First-principles data

Compound & System & Method & Remark & Result \\
\hline
amorphous InGaZnO_x (In/Ga/Zn molar ratio 1/4/1) & Ga atom (neighbours O at 1.81, 1.82, 1.89 and 1.90 Å; nearest metal In at 2.85 Å; 6.15 Å from the defect) at an O vacancy holding one H (charge 0; as H on metal; the missing O was bonded to 3 Ga; nearest metals Ga at 1.8 Å, Ga at 2.1 Å, Ga at 2.3 Å, Zn at 2.8 Å and Ga at 3.1 Å) & HSE06 on r2SCAN geometries & a learned potential made the glass; this form is never the stable one in HSE06 & local s spin magnetization inside the PAW sphere 0.008 electrons; l = 1 projected spin population in the atom's PAW augmentation sphere 0.006 electrons; l = 2 spin population in the atom's PAW augmentation sphere 0.000 electrons \\
amorphous InGaZnO4 of low density (5.53 g/cm³) & O atom (neighbours Ga at 1.84 Å (which has 4 O), Ga at 1.85 Å (4 O), In at 2.17 Å (3 O); 2.86 Å from the defect) at an O vacancy holding one H (charge 0; as H on metal; the missing O was bonded to 4 In; nearest metals In at 2.2 Å, In at 2.3 Å, In at 2.6 Å, In at 2.7 Å and Ga at 3.6 Å) & r2SCAN & a learned potential made the glass; this form is never the stable one in HSE06 & local s spin magnetization inside the PAW sphere 0.012 electrons; l = 1 projected spin population in the atom's PAW augmentation sphere 0.057 electrons \\
amorphous gallium zinc oxide with an atomic Ga:Zn ratio of 1:1 & Ga atom (neighbours O at 1.84, 1.86 and 1.96 Å; H at 1.55 Å; nearest metal Ga at 3.12 Å; 1.55 Å from the defect) at an O vacancy holding one H (charge 0; as H on metal; the missing O was bonded to 2 Ga and 1 Zn; nearest metals Ga at 1.8 Å, Ga at 1.8 Å, Ga at 3.5 Å, Zn at 3.6 Å and Zn at 3.6 Å) & r2SCAN & a learned potential made the glass; this form is never the stable one in HSE06 & local s spin magnetization inside the PAW sphere 0.008 electrons; l = 1 projected spin population in the atom's PAW augmentation sphere 0.015 electrons; l = 2 spin population in the atom's PAW augmentation sphere 0.011 electrons \\
amorphous gallium zinc oxide with an atomic Ga:Zn ratio of 1:5 & H atom (neighbours Zn at 1.67 Å (which has 3 O), Zn at 1.74 Å (3 O); nearest O at 2.90 and 2.92 Å) at an O vacancy holding one H (charge 0; as H on metal; the missing O was bonded to 1 Ga and 2 Zn; nearest metals Zn at 1.8 Å, Zn at 2.1 Å, Zn at 2.7 Å, Ga at 2.7 Å and Zn at 2.8 Å) & HSE06 on r2SCAN geometries & a learned potential made the glass; this form is never the stable one in HSE06 & local s spin magnetization inside the PAW sphere 0.002 electrons \\
amorphous InGaZnO_x (In/Ga/Zn molar ratio 5/1/6) & O atom (neighbours Zn at 1.91 Å (which has 3 O), In at 2.14 Å (6 O), In at 2.20 Å (6 O); 2.99 Å from the defect) at an O vacancy holding one H (charge 0; as H on metal; the missing O was bonded to 1 In, 1 Ga and 1 Zn; nearest metals Zn at 1.7 Å, Ga at 1.8 Å, In at 2.3 Å, Zn at 3.4 Å and Zn at 3.5 Å) & r2SCAN & a learned potential made the glass; it may ionize in a larger cell; this form is never the stable one in HSE06 & local s spin magnetization inside the PAW sphere 0.006 electrons; l = 1 projected spin population in the atom's PAW augmentation sphere 0.062 electrons \\
amorphous InGaZnO_x (In/Ga/Zn molar ratio 2/3/1) & Ga atom (neighbours O at 1.83, 1.84 and 1.90 Å; nearest metal Zn at 2.91 Å; 1.83 Å from the defect) with the most spin in its sphere at an O vacancy (charge +1; the missing O was bonded to 1 In and 2 Ga; nearest metals Ga at 1.8 Å, In at 2.0 Å, Ga at 2.2 Å, Zn at 3.0 Å and In at 3.2 Å) & r2SCAN & a learned potential made the glass; this form is never the stable one in HSE06 & local s spin magnetization inside the PAW sphere 0.067 electrons; l = 1 projected spin population in the atom's PAW augmentation sphere 0.095 electrons; l = 2 spin population in the atom's PAW augmentation sphere 0.012 electrons \\